DFT results

With r2SCAN meta-GGA, we obtain for an In atom (bonded to 6 O; 2.63 Å from the defect) at interstitial H (charge -1; as a hydroxyl; nearest metals Ga at 2.3 Å, Ga at 2.5 Å, Ga at 2.6 Å, Zn at 2.6 Å and In at 2.6 Å) in amorphous mixed oxide of indium, gallium and zinc in the atomic proportions 2:1:2 (remark: not checked against measurements; a learned potential made the glass; metals trap two of the electrons, and in HSE06 such forms are almost never as stable as charge +1; includes a lasting rearrangement of the glass; without the cell's charged background, about 0.2 eV higher per unit of positive charge; with the core hole its sign may differ) an In 1s BE shift (initial state only) vs. mean In BE of the defect-free film of 0.01 eV and a ΔE<sub>B</sub>(In 1s, initial state) with respect to the same site in the defect-free cell of 0.02 eV.
Calculations on interstitial H in amorphous In-Hf oxide (In:Hf = 5:1) (charge -1, as a hydroxyl whose O is bonded to In at 2.10 Å, In at 2.34 Å, Hf at 2.45 Å, with the next O 1.69 Å from H) with r2SCAN meta-GGA (remark: a learned potential made the glass; this method's wavenumbers just missed their lab check) yield a harmonic wavenumber of the O–H stretching mode of 3236 cm-1, a bond length d(O-H) of 0.987 Å and a Q<sub>B</sub>(H) of 0.61 e.
Calculations on RuO2 [P42/mnm] (rutile-type structure, in tension along [001], other stresses relaxed) with r2SCAN meta-GGA (remark: past the first instability in r2SCAN) yield an elastic strain energy per atom under a tensile strain of 25% of 611.5 meV per atom.
With transition-state theory with Eckart tunneling on r2SCAN-D4//ωB97X-D3(BJ), we obtain for the silyl-transfer reaction SnCl<sub>2</sub> + SiHCl<sub>3</sub> → Sn(SiCl<sub>3</sub>)Cl + HCl in the gas phase (remark: not checked against measurements) a log₁₀ of the second-order rate constant (cm³ molecule⁻¹ s⁻¹) in the infinite-pressure limit at 100 °C of -30.6, a log₁₀ of the second-order rate constant (cm³ molecule⁻¹ s⁻¹) in the infinite-pressure limit at 200 °C of -27.2, a log₁₀ of the second-order rate constant (cm³ molecule⁻¹ s⁻¹) in the infinite-pressure limit at 300 °C of -24.9 and a log₁₀ of the second-order rate constant (cm³ molecule⁻¹ s⁻¹) in the infinite-pressure limit at 400 °C of -23.4.
Calculations on a Cl atom (bonded to Si, and to Al of the surface; Cl-Si 2.34 Å, Cl-surface Al 2.33 Å; one of 2 alike) of intact adsorbed SiCl4 on partially F-terminated AlN(0001) (three F to every four top Al atoms) (adsorbate coverage of 1.00 per nm²) with r2SCAN ΔSCF on r2SCAN+rVV10 geometries (remark: not checked against measurements; the slab has an unscreened polarization field; at best metastable, as a reacted form is lower; a bond of the surface opens) yield a Cl 2p3/2 binding energy shift relative to Cl bonded to Si in gas-phase SiCl<sub>4</sub> of -0.68 eV, an initial-state component of the Cl 2p3/2 binding energy shift with respect to Cl bound to Si in gaseous SiCl<sub>4</sub> of 0.88 eV and a Cl 2p3/2 BE shift due to final-state effects, referenced to Cl bound to Si in SiCl<sub>4</sub> vapor of -1.56 eV.
With BEEF-vdW on rescaled rev-vdW-DF2 geometries, we obtain for a single Si-for-Ti substitution 0.8 Å below the Si/Ti-terminated TiSi(210) surface (lattice parameters b < c < a) (remark: the same calculation in rev-vdW-DF2 missed its lab check on pure metals) a Si-for-Ti substitution energy vs. solid silicon and titanium of 2.84 eV and an E<sub>seg</sub> (vs. equivalent site 5.1 Å deep, negative when this site is preferred) of -1.09 eV.
Calculations on B on N's site next to a vacancy of N in h-BN [P63/mmc] (at the measured lattice, charge 0, spin 1/2, about Cs symmetry, nucleus: B with 2 N at 1.44 to 1.47 Å and 1 B at 1.63 Å, 1.63 Å from the atom with the most spin) with HSE06 hybrid DFT (remark: in a test radical the isotropic part was over 25% off the all-electron value) yield an A(¹¹B) principal value (smallest in magnitude) of -6.11 MHz, a ¹¹B principal hyperfine component A<sub>2</sub> (intermediate in magnitude) of -14.6 MHz, a ¹¹B hyperfine tensor eigenvalue of largest magnitude of -16.6 MHz and a core-polarization contribution to the ¹¹B isotropic hyperfine coupling constant of -3.32 MHz.
With r2SCAN+rVV10, we obtain for the reaction O-Mn(EtCp)* + H2O + H2O → O-Mn(OH)* + EtCpH + H2O (co-reactant's ligand exchange; following O-H* + Mn(EtCp)2 → O-Mn(EtCp)* + EtCpH; the grafted Mn is bonded to one O and one OH of the surface) on α-cristobalite SiO2(101) with 4.9 single silanols per nm² (1.63 nm² cell) a TS bond length r(Mn–C), longest of 5 bonds broken in the reaction of 3.13 Å and a ν<sub>i</sub>(TS), lower bound of 943 cm-1.
With ωB97X-D3(BJ), we obtain for the gas-phase protolysis ScH2Br + H2 → ScH3 + HBr a Δ<sub>r</sub>S(298 K, 1 bar) of 9.6 J/(mol K) and a zero-point vibrational energy contribution to the heat of reaction of -1.3 kJ/mol.
Calculations on an In atom (bonded to 5 O; to 6 O without the defect; 2.40 Å from the defect) at an O vacancy (charge 0; the missing O was bonded to 1 In, 1 Ga and 2 Zn; nearest metals Ga at 1.5 Å, Zn at 1.7 Å, Zn at 2.1 Å, In at 2.4 Å and Zn at 3.4 Å) in amorphous mixed oxide of indium, gallium and zinc in the atomic proportions 4:2:3 with LAK on r2SCAN geometries (remark: such values missed their lab check, which had only other elements; a learned potential made the glass) yield a C_Q(¹¹⁵In) of 264 MHz.
Calculations on the O atom (of those within 4 Å) whose 1s level changes most at an O vacancy holding one H (charge -1; with two electrons trapped on metals) in amorphous mixed oxide of indium, gallium and zinc in the atomic proportions 10:1:1 with HSE06 ΔSCF on r2SCAN geometries (remark: not checked against measurements; a learned potential made the glass; without the cell's charged background, about 0.2 eV higher per unit of positive charge; most sites may ionize in a larger cell; some sites aren't minima in HSE06; some sites include a lasting rearrangement of the glass; most sites are probably less stable than at charge +1) yield an O 1s XPS binding-energy shift from the element's mean in the defect-free film (23-site average) of -0.16 eV, a ΔBE(O 1s) relative to the O mean in the defect-free film (min of 23 sites) of -0.80 eV, an O 1s core-level binding energy shift relative to the O average in the defect-free film (maximum over 23 sites) of 0.60 eV, a site-averaged oxygen 1s core-electron binding energy shift (ΔCEBE) for the 4 sites bonded to 2 indium and 1 gallium atoms, relative to the oxygen mean in the defect-free film of -0.02 eV, a site-averaged oxygen 1s core-electron binding energy shift (ΔCEBE) for the 4 sites bonded to 2 indium and 1 zinc atoms, relative to the oxygen mean in the defect-free film of -0.57 eV and an avg. ΔBE(O 1s) (4 sites bonded to 3 In, vs. mean O BE of the defect-free film) of -0.25 eV.
With r2SCAN on r2SCAN+rVV10 geometries, we obtain for an F atom (in ClF, which has no bond to the surface; bonded to Cl) of reacted ClF3 (split into ClF2 (on La) and F (on La)) on hydroxylated hexagonal La<sub>2</sub>O<sub>3</sub>(0001) surface at a coverage of 10.0 OH nm⁻² (adsorbate coverage of 0.83 per nm²) (remark: one of several forms of this termination; the surface is metastable, as it has a lower form; other products may be lower) a ground-state q<sub>Bader</sub>(F) of -0.50 e.
Calculations on Sn-substituted InN (P63mc, In-site dopant fraction 6.25%, dopant concentration 2.0×10²¹ cm⁻³) (neutral dopants in a periodic supercell, lattice constants fixed at the undoped r2SCAN values, 3m site symmetry) with r2SCAN meta-GGA (remark: not checked against measurements) yield a mean nearest-neighbour distance of tin of 2.102 Å, a d<sub>min</sub>(Sn–NN) of 2.096 Å, a d<sub>max</sub>(Sn–NN) of 2.104 Å, a Sn off-center displacement of 0.00 Å and an average bond length of the replaced host atom before doping of 2.163 Å.
Calculations on the reaction TiCpCl3* → TiCpCl2* + Cl* on Si-terminated C54-TiSi2(111) precovered with 5.1 I per nm² (1.36 nm² surface supercell) with harmonic transition-state theory on RPBE//rev-vdW-DF2 (remark: any barrier to entering the layer is left out; may be too fast, as any rise to the separated fragments isn't counted) yield a log10(reaction probability per collision from the gas) at 300 °C, site blocking by the layer ignored of -16.6.
With RPBE, we obtain for a vacancy on the iridium sublattice (VIr) in Al<sub>3</sub>Ir [P6<sub>3</sub>/mmc, no. 194] (remark: the same calculation in r2SCAN missed its lab check on diffusion in compounds; a lower path may exist; may depend on the cell's size; may not be converged with the cell's size; the crystal distorts easily, so it may depend on the cell) a basal-plane migration energy of 2.52 eV, an activated-state energy for defect transport parallel to the basal plane, measured from the unreconstructed structure of 2.46 eV, a migration energy E<sub>m</sub> (∥ c) of 2.65 eV, a c-direction migration barrier E<sub>m</sub> (reference: lowest metastable intermediate on the path) of 2.65 eV and an activated-state energy for defect transport in the c direction, measured from the unreconstructed structure of 2.59 eV.
Calculations on an O atom (bonded to 2 In and 1 Ga; 3.64 Å from the defect) at interstitial H (charge -1; as a hydroxyl; nearest metals Ga at 2.4 Å, Ga at 2.4 Å, Zn at 2.6 Å, Ga at 3.2 Å and Ga at 3.3 Å) in amorphous InGaZnO4 (cooled at 3 K/ps) with HSE06 on r2SCAN geometries (remark: such values missed their lab check; a learned potential made the glass; it may ionize in a larger cell; metals trap two of the electrons, and in HSE06 such forms are almost never as stable as charge +1) yield a ¹⁷O quadrupole coupling constant (C_Q) of 3.99 MHz.
Calculations on an isolated slab with 6 metal-atom layers built from bulk P42/nmc ZrO<sub>2</sub> in the (101) orientation (bare, 1 Al_Zr + 1 F_O per 45 Å² cell in the top cation layer, hkl on a = 3.6, b = 3.6, c = 5.2 Å) with r2SCAN on r2SCAN+rVV10 geometries (remark: the same calculation in r2SCAN+rVV10 missed its lab check) yield an E(Al in the given layer) − E(Al at the film center) of -0.996 eV per Al.
With harmonic transition-state theory on RPBE//rev-vdW-DF2, we obtain for the reaction Sc(Me-amd)Cp2* → Sc(Me-amd)(Cp)* + (Cp)* on Al/Sc-terminated Al3Sc(111) precovered with 3.4 C2H5 per nm² (2.03 nm² cell, Me-amd: N,N'-dimethylacetamidinate) (remark: may be too fast, as any rise to the separated fragments isn't counted; the reactant is unbound in this method, so this means little) a log₁₀ of the forward rate constant k<sub>f</sub> (s⁻¹) at 200 °C of -14.2, a log₁₀ of the forward rate constant k<sub>f</sub> (s⁻¹) at 300 °C of -9.7 and a log₁₀ of the forward rate constant k<sub>f</sub> (s⁻¹) at 400 °C of -6.5.
Calculations on the oxidation of the Si–C bond in Si(OSiH<sub>3</sub>)(OH)<sub>2</sub>-CH<sub>3</sub> (a cluster model of a low-k organosilicate dielectric) by aqueous H<sub>2</sub>SO<sub>5</sub> (1 mol dm⁻³ preassociated etchant, 3 further water molecules treated explicitly, oxidation in more than one elementary step) with ωB97M-V/SMD//B3LYP-D4 (remark: this method missed its lab check; probably too high, as this functional overestimates saddles with a long O-O bond) yield a gas-phase electronic contribution to ΔG‡ at 25 °C of 84.7 kJ/mol, a continuum solvation contribution to ΔG‡ at 25 °C of 21.7 kJ/mol, a zero-point component ΔE<sub>ZPE</sub> of the Gibbs activation energy at 25 °C of -2.4 kJ/mol, a ΔH<sub>therm</sub> contribution to ΔG‡(25 °C) of -0.2 kJ/mol and a −TΔS‡ at 25 °C of 53.1 kJ/mol.
Calculations on a SnS-type PbSnSSe monolayer with Sn and S on top and Pb and Se on the bottom (single-domain polarization reversal in a frozen cell, reaction coordinate s = path length in all-atom coordinates) with r2SCAN+rVV10 (remark: not checked against measurements) yield an energy change from the start of the path to s = 0.12 Å of 13.2 meV per 4-atom cell, an energy change from the start of the path to s = 0.24 Å of 38.3 meV per 4-atom cell, an energy change from the start of the path to s = 0.37 Å of 58.3 meV per 4-atom cell, an energy change from the start of the path to s = 0.51 Å of 63.7 meV per 4-atom cell, an energy change from the start of the path to s = 0.6 Å of 61.7 meV per 4-atom cell and an energy change from the start of the path to s = 0.73 Å of 47.5 meV per 4-atom cell.
With r2SCAN on r2SCAN+rVV10 geometries, we obtain for an O atom (in C3HCoNO4; bonded to N, and to Si of the surface) of reacted Co(CO)3(NO) (turned into C3HCoNO4 (with H from the slab, on Si)) on (OH + H)/Si(100)-(2×1) (one pair per dimer, all OH on one side of the row) (adsorbate coverage of 0.85 per nm²) (remark: the surface is metastable, as it has a lower form; other products may be lower; less sure, as electrons probably drifted into a level that the hole pulls down) a q<sub>Bader</sub>(O) with the core hole (hole charge included) of -0.59 e and a ΔN<sub>Bader</sub> of the adsorbate (core-hole state minus ground state, overestimates charge transfer) of 0.29.
With rev-vdW-DF2, we obtain for N<sub>2</sub>* → 2 N* on Pt(111) (remark: not checked against measurements) a Δ<sub>r</sub>E for separately adsorbed species of 0.62 eV.
Calculations on the SrO-terminated (001) face of tetragonal SrTiO<sub>3</sub>, bare to begin with, after each of 0.8 O per nm² is replaced by 2 F (surface unit cell of 1.21 nm²) with r2SCAN+rVV10 (remark: from a provisional projection) yield an ICOHP_avg,before of retained Ti–O back bonds for surface Ti that ends up bonded to 1 added F of -4.44 eV and a ⟨ICOHP⟩ of intact Ti–O backbonds, after modification, surface Ti with 1 added F of -5.07 eV.
Calculations on the aqueous cleavage of the Si-Ge bond of Si(OH)2-Ge on an edge of a ten-atom cage cut from silicon and capped with H, as on a (100) face, with Si elsewhere (a cluster model of SiGe) by HF (3 additional explicit H₂O, etchant at 1 mol L⁻¹, associative reaction path) with PBE0-D3(BJ)/SMD//B3LYP-D4 (remark: this method missed its lab check) yield a G(reactant complex) − G(separated reactants) at 25 °C of 13.2 kJ/mol, a G<sub>rel</sub> of the Si–F bond-forming, H-transfer transition state TS1 (25 °C, zero at separated reactants) of 53.4 kJ/mol, a ΔG for forming the first intermediate, an adduct, from the separate reactants at 25 °C of 45.4 kJ/mol, a ΔG(IM2) relative to isolated reactants (bond cleaved, new group on central atom, T = 25 °C) of 30.0 kJ/mol, a free energy at 25 °C of the third activated complex (2 hydrogen transfers) with the separated reactants taken as zero of 36.5 kJ/mol and a Gibbs energy ΔG of the post-reactive complex relative to the reactants at infinite separation (25 °C) of -57.3 kJ/mol.
Calculations on a lithium–sulfur defect pair (LiGa–SO) in β-Ga<sub>2</sub>O<sub>3</sub> (charge -1, spin 1/2, on the Ga site with 4 O at a mean 1.84 Å and the O site with 3 Ga at a mean 1.91 Å, about Cs symmetry, nucleus: O with 2 Ga at 1.79 to 1.84 Å and 1 Li at 1.82 Å, 2.86 Å from the atom with the most spin, mean of 2 alike) with HSE06 hybrid DFT (remark: this charge is never the stable one) yield a principal component of A(¹⁷O) with the smallest absolute value of -9.30 MHz, an intermediate-magnitude principal value of the ¹⁷O hyperfine tensor of -9.41 MHz, a ¹⁷O principal hyperfine coupling constant (largest in magnitude) of -40.2 MHz and a core correction A<sub>1c</sub> to the ¹⁷O Fermi-contact hyperfine coupling of 8.45 MHz.
Calculations on interstitial sulfur (S<sub>i</sub>) in TaN [P-6m2, no. 187] (kick-out configuration with S on the N site, in equilibrium with 1 bar H<sub>2</sub>S and 1 bar H<sub>2</sub>, provided no compound precipitates) with PBEsol on rescaled r2SCAN geometries (remark: not checked against measurements; the small cell strains the interstitial, raising its energy) yield a common logarithm of the equilibrium S-to-host atom ratio in solid solution at 100 °C of -94.7, a common logarithm of the equilibrium S-to-host atom ratio in solid solution at 400 °C of -53.7 and a common logarithm of the equilibrium S-to-host atom ratio in solid solution at 800 °C of -34.5.
Calculations on a bilayer of GaSe-type GaInS2 (S-Ga-In-S from the bottom) on GaSe with its upper layer shifted 1/6 of the cell's long diagonal from AbbA AccA stacking (sites lettered from the bottom, anions in capitals, strained to a common lattice, AbbA BaaB is at 1/3) with r2SCAN+rVV10 (remark: not checked against measurements) yield an energy relative to AbbA BaaB stacking of 43.87 meV per unit cell, an interlayer separation measured between the facing planes of atoms of 3.603 Å and an electrostatic potential difference (vacuum above minus vacuum below) of -375.0 mV.
Calculations on NH<sub>3</sub> on CH<sub>2</sub>CHCH<sub>2</sub>-precovered Rh(211) (2.8 CH<sub>2</sub>CHCH<sub>2</sub>/nm²) (1.07 nm² surface supercell) with rev-vdW-DF2 (remark: this method missed its lab check on clean surfaces) yield an energy of adsorption (negative = exothermic) of -0.88 eV and a change in E<sub>ads</sub> with respect to the pristine surface (positive = less strongly bound) of 0.33 eV.
With ωB97X-D3(BJ), we obtain for the gas-phase abstraction by F from the nickel complex Ni(tmeda)Cl<sub>2</sub>, yielding Ni(CH<sub>3</sub>N(CH<sub>2</sub>)CH<sub>2</sub>CH<sub>2</sub>N(CH<sub>3</sub>)CH<sub>3</sub>)Cl<sub>2</sub> and HF (tmeda: tetramethylethylenediamine) a length of the new fluorine–hydrogen bond in the second reaction product of 0.93 Å, a MBO(F–H) for the new bond in the second product of 0.97 and a partial atomic charge of fluorine in the second product (Hirshfeld method) of -0.22 e.
With r2SCAN on r2SCAN+rVV10 geometries, we obtain for a Cl atom (in Cl3Si; bonded to Si, and to Zn of the surface) of reacted SiCl4 (split into Cl3Si (on S and Zn) and Cl (on Zn)) on bare zinc-blende ZnS(110) (coverage 0.82 per nm²) (remark: other products may be lower) a ground-state q<sub>Bader</sub>(Cl) of -0.71 e, a q<sub>Bader</sub>(Cl) with the core hole (hole charge included) of -0.02 e and a ΔN<sub>Bader</sub> of the adsorbate (core-hole state minus ground state, overestimates charge transfer) of 0.26.
With LAK on r2SCAN geometries, we obtain for an O atom (bonded to 2 Ga and 1 Zn; 3.54 Å from the defect) at an O vacancy holding one H (charge +1; as H on metal; the missing O was bonded to 2 Ga and 1 Zn; nearest metals Ga at 1.7 Å, Zn at 3.0 Å, Ga at 3.0 Å, Ga at 3.2 Å and Ga at 3.5 Å) in amorphous oxide of Ga and Zn in the atomic ratio 2:1 (remark: such values missed their lab check; a learned potential made the glass; includes a lasting rearrangement of the glass) a ¹⁷O quadrupole coupling constant (C_Q) of 4.92 MHz.
With PBE0-D3(BJ)/SMD//B3LYP-D4, we obtain for hydrolytic cleavage of the silicon–oxygen bond of the SiO<sub>2</sub> model compound Si(OSiH<sub>3</sub>)F<sub>2</sub>-OSiH<sub>3</sub> by H<sub>3</sub>O⁺ in aqueous acid (4 additional explicit H₂O, etchant at 1 mol L⁻¹, associative reaction path) (remark: this method missed its lab check; probably too high, as the hydronium must stay beside the bond) a Gibbs energy ΔG of the post-reactive complex relative to the reactants at infinite separation (25 °C) of 39.0 kJ/mol.